Simulation summary

Within HSE, ilmenite-type sodium manganese trichloride is found to have a largest single-site spin moment (m_max) of 4.629 Bohr magnetons.

Within r2SCAN-L, Va_Cu^0 (site 1 of 2) in MgCu2 in P6_3/mmc, No. 194 (36 atoms/cell) is found to have an electronic DOS in a window of about ±0.4 eV centered on the Fermi energy of 0.377 states/eV per atom.

A neutral Se-on-Te antisite (next to 3 Pt) in ZrPt2Se4Te2 in P3m1 (36-atom cell) was studied in r2SCAN+D3(BJ), where its electronic DOS in a window of about ±0.4 eV centered on the Fermi energy equals 0.203 states/eV per atom.

Within r²SCAN, Va_Ir^0 (site 1 of 2) in iridium in C2/m, No. 12 (supercell size: 27 atoms, reference: pure elements) is found to have a defect formation energy of 1.69 eV.

Within r²SCAN, La2Pt4NiGa3 in C222, No. 21 is found to have a lattice constant a of 5.894 Å, a b-axis length of 5.910 Å and a c of 10.86 Å.

Within GGA-PBEsol, La2Si2O7 in C2/m (remark: doubtful) is found to have a hole effective mass (harmonic mean over directions) of 1.272 mₑ.

Si substituting for Sn in SnPSe3 in P21/c (1 in 8) was studied in r²SCAN, where its lattice constant a equals 7.203 Å, its b-axis length equals 7.749 Å, its c equals 12.13 Å, its mean dopant-site bond length (CN = 10) equals 3.276 Å and its ΔV_atom/V_atom equals 0.329 %.

The (11-20) face of Sc2SnN in R-3m, No. 166 (9.8 Å thick) was studied in HSE, where its work function Φ equals 3.00 eV.

CoAu2Sn4 in P-1, No. 2 was studied in r²SCAN, where its electronic DOS in a window of about ±0.4 eV centered on the Fermi energy equals 0.475 states/eV per atom.

Within GGA-PBEsol, the (100) surface of Y5SiSe4 in I4/m (9.0 Å film) is found to have a surface energy σ of 1.02 J/m^2.

Within r²SCAN, Zr_Ti (14-fold site) in Ti3SiC in Cmcm, No. 63 (1-in-18 replacement) (remark: doubtful: it includes the strain energy of another functional's geometry) is found to have a substitution energy of 0.31 eV.

Va_C^0 (next to 1 Hf and 5 Ti) in HfTi3C2Si2 in Pm, No. 6 (32 atoms/cell) was studied in r²SCAN, where its electronic DOS in a window of about ±0.4 eV centered on the Fermi energy equals 0.496 states/eV per atom.